| Compound | Space group | Case | Method | Remark | Result |
|---|---|---|---|---|---|
| a shorted capacitor of wurtzite Al0.67Sc0.33N (0001) between Ti-ended TiN(111) electrodes | - | 8 cation planes thick, ordered alloy with zigzag chains of the rarer cation, rock-salt TiN strained to fit the film, abrupt single-domain model, with 1/3 N removed for each outermost cation at its top interface | PBEsol on r2SCAN+rVV10 geometries | not checked against measurements; the electrode is strained by up to 5.6% | energy per unit area for upward polarization relative to downward -0.01 J/m^2 |
| tetragonal (P42/nmc) Hf0.75Zr0.25O2 with uncompensated vacancies on 3.12% of the O sites | - | stress-free, one quasi-random Hf24Zr8O62 cell | r2SCAN+rVV10 | not checked against measurements | B_VRH 202 GPa; isotropic aggregate shear modulus, (G_V + G_R)/2 69 GPa |
| cubic Laves phase SrPd2 | - | r2SCAN-relaxed structure | HSE06 + Boltzmann transport with a constant relaxation time | the same calculation in r2SCAN missed its lab check on Hall coefficients for a constant mean free path; the mean Hall coefficient's sign depends on the scattering that is assumed | low-field ordinary Hall constant at 295 K (positive if hole-like) 1.40 ×10⁻¹⁰ m³/C |
| interstitial H in amorphous In-Ga-Zn oxide (In:Ga:Zn = 1:3:6) | - | 154-atom sample no. 8 | HSE06 (relaxed in HSE06) + transition-state theory with r2SCAN prefactors | a learned potential made the glass; the activation energy is too high, to judge by measurements | log10 diffusion coefficient (cm²/s) of the defect with charge +1 at T = 100 °C -17.4; log10 diffusion coefficient (cm²/s) of the defect with charge +1 at T = 200 °C -13.9; log10 diffusion coefficient (cm²/s) of the defect with charge +1 at T = 300 °C -11.6; log10 diffusion coefficient (cm²/s) of the defect with charge +1 at T = 400 °C -10.1 |
| reaction Mo(acac)3(g) + 15/2 CH3CH(CH3)OH(g) → Mo(s) + 15/2 CH3C(CH3)O(g) + 2 CH3CHO(g) + 4 CO(g) + 7 CH4(g) | - | acac: acetylacetonate | ωB97M-V with measured sublimation enthalpies | this method missed its lab check | enthalpy change of the reaction at 298 K 3.34 eV |
| single Mg adatom on bare Ti-terminated TiN(111) | - | unreacted adsorbed state | r2SCAN+rVV10 | this method missed its lab check; the slab's magnetism may be an artefact | E_b = E_slab + E_atom − E_slab+atom 2.19 eV |
| amorphous In-Ga oxide (In:Ga = 1:5) | - | Ga atom (bonded to 4 O at 1.81 to 1.90 Å), defect-free, quenched sample 2 | LAK on r2SCAN geometries | such values missed their lab check; a learned potential made the glass | NQCC C_Q for Ga-71 10.8 MHz |
| polar orthorhombic ZrO2 (space group 29) with cation-site Sr at 3.12% and compensating O vacancies on 1.56% of the O sublattice | - | unstressed, disorder represented by a single Zr31SrO63 quasirandom cell | r2SCAN+rVV10 | - | average effective coordination number of Sr 6.3; d_mean(Sr), bond length 2.444 Å; average effective coordination number of Zr 6.6; d_mean(Zr), bond length 2.143 Å; average effective coordination number of O 3.3; d_mean(O), bond length 2.144 Å |
| SiMe2(NMe2)2 adsorbed on Co(0001), with a full layer of H in fcc hollows | - | non-dissociative adsorption, θ = 1.19 nm⁻² | rev-vdW-DF2 | not checked against measurements; at best metastable, as a reacted form is lower in r2SCAN+rVV10 | E_slab+ads − E_slab − E_ads,free -0.59 eV |
| W(110) (clean surface) | - | reaction MoO2(acac)2 → C10H13MoO6* + H* (by C-H scission; MoO2(acac)2 = bis(acetylacetonato)dioxomolybdenum), A = 1.48 nm², P = 10 Pa | transition-state theory on r2SCAN+rVV10 | this method missed its lab check on sticking probabilities; other bonds change too | log10(k_rev/s⁻¹) at 250 °C 3.4; log10 of the reaction probability at 250 °C 0.0 |
| gas-phase dissociative electron attachment e⁻ + GaMe3(PH3) → GaMe3⁻ + PH3 | - | - | r2SCAN-D4//ωB97X-D3(BJ) | not checked against measurements | minimum energy thermochemically required for the reaction at 0 K 0.37 eV |
| pseudomorphically strained Co thin film on an adsorbate-free Ti-terminated TiN(111) substrate | - | 2 monolayers | r2SCAN+rVV10 | the slab's magnetism may be an artefact | Φ 4.03 eV; nearest-neighbour distance between first-layer atoms and substrate Ti atoms 2.61 Å; first-layer Bader charge per atom -0.58 e; absolute Hirshfeld spin moment per atom of the top layer 2.17 μB; top-layer d-band centroid relative to the Fermi energy -1.97 eV |
| gas-phase reaction ZrI(OMe)3 → Zr(OMe)3 + I | - | - | PBE0-D3(BJ) | - | length of the Zr-I bond to the dissociating ligand before dissociation 2.777 Å; Wiberg-Mayer bond order to the leaving group (total) 0.88; relaxed force constant of the cleaved bond, before cleavage 134 N/m; total Bader charge of the departing ligand in the reactant complex -0.65 e; non-ZPE-corrected dissociation energy to fragments in their unrelaxed geometries 415 kJ mol⁻¹ |
| a single Bi adatom on bare AlN(10-10) | - | unreacted with the surface | GGA-PBEsol | the same calculation in r2SCAN+rVV10 missed its lab check | E_b = E_slab + E_atom − E_slab+atom 2.20 eV |
| the reaction CH2C(C)O* → CH2CO* + C* on Rh(111) | - | - | harmonic transition-state theory on optB88-vdW//rev-vdW-DF2 | the same calculation in rev-vdW-DF2 missed its lab check on barriers | log10 k_fwd (s⁻¹) at 200 °C 8.5; log10 k_fwd (s⁻¹) at 300 °C 9.4; log10 k_fwd (s⁻¹) at 400 °C 10.1; log10 of the reverse rate constant in s⁻¹ at 300 °C, per site at unit coverages 6.3 |
| silicon | - | Sc at a substitutional site, charge-state-specific ground-state geometry | r²SCAN | - | elastic dipole P at charge -1, Fermi level at the valence band maximum, with P_ij = P δ_ij (positive for expansion of the host) 8.9 eV |
| amorphous Ga2O3 | - | O atom (bonded to 3 Ga at 1.87 to 2.08 Å), pristine, quenched model 4 | LAK on r2SCAN geometries | such values missed their lab check; a learned potential made the glass; the sign means little, as η is near 1 | ¹⁷O quadrupolar coupling constant C_Q -4.22 MHz |
| amorphous SiO2 surface with an OH density of 4.1 nm⁻² | - | reaction [C5H9O2]* + HfCp(NMe2)3 → NMe2* + [C5H9O2]Hf(C5H5)(NMe2)2 (HfCp(NMe2)3 = (cyclopentadienyl)tris(dimethylamido)hafnium) at a full inhibitor layer of pivalic acid (bound by tBuCOOH + OH* → C5H9O2* + H2O; 2.8 per nm²), less one molecule per cell,, 1.45 nm² supercell | ωB97M-V//r2SCAN+rVV10 | not checked against measurements; from a constrained structure, not a true saddle; one patch of a glass that a learned potential made; the slab has a lower form | transition-state energy relative to the separated reactants 0.33 eV; activation energy from the adsorbed state 1.47 eV |
| monoclinic HZO | Pc, #7 | Y dopant on a Hf site, overall spin moment 2 μB when the defect charge is +1, 1 μB when it is 0, metastable arrangement when it is 0 | HISS | the same atoms are lower as another defect; the host itself traps this carrier about as well; this method missed its lab check | charge-state transition level (0/+) referenced to the VBM 0.96 eV; charge-state transition level (0/+) under the CBM 5.54 eV |
| the gas-phase dissociative electron attachment e⁻ + Si(NH2)4 → Si(NH2)3 + NH2⁻ | - | - | B2GP-PLYP-D3(BJ)//ωB97X-D3(BJ) | not checked against measurements | minimum energy thermochemically required for the reaction at 0 K 4.15 eV |
| gaseous Nb((CH3)3CNH)(N(CH3)2)3(NH2) | - | - | ωB97X-D3(BJ) | - | dipole moment 0.64 D |
| hexagonal tantalum disilicide | P6222, #180 | antisite Si on the Ta sublattice | PBEsol + dilute-defect thermodynamics with r2SCAN vibrations | not checked against measurements | log10 of the equilibrium defect concentration per lattice site at 400 °C in the stoichiometric crystal -22.5; base-10 logarithm of the equilibrium number of defects per lattice site at 400 °C in off-stoichiometric material with 0.2 at.% excess silicon -3.2; base-10 logarithm of the equilibrium number of defects per lattice site at 400 °C in off-stoichiometric material with 0.2 at.% excess tantalum -42.1 |
| adsorbate-free Ru(0001) against non-crystalline Si3N4 with 4.3 NH2 and 4.3 NH per square nanometre | - | initial uptake of tetrakis(dimethylamido)titanium after the inhibitor (dimethylamino)trimethylsilane (100 Pa; a layer with a one-molecule gap in each cell wherever it stays), precursor pressure of 10 Pa | transition-state theory on r2SCAN+rVV10 (no better than guessing on published processes) | this method missed its lab check on sticking probabilities; first steps on ideal surfaces, not a film's selectivity; one patch of a glass that a learned potential made; the slab has a lower form; this approach missed its lab check on selectivity; uptake on Ru(0001) may be too high | decadic logarithm of the uptake rate ratio r(Ru(0001))/r(Si3N4) at 150 °C 3.3; decadic logarithm of the uptake rate ratio r(Ru(0001))/r(Si3N4) at 250 °C 4.2; decadic logarithm of the uptake rate ratio r(Ru(0001))/r(Si3N4) at 350 °C 4.8 |
| m-hafnium oxide | - | N in an interstitial position complexed with H in an interstitial position, overall spin moment 1 μB when the defect charge is +1, 0 μB when it is 0, metastable arrangement when it is +1 | HSE06 | one charge is never the lowest (negative U); such values missed their lab check | full width at half maximum of the emission band at 0 K for electron capture at charge +1 0.53 eV |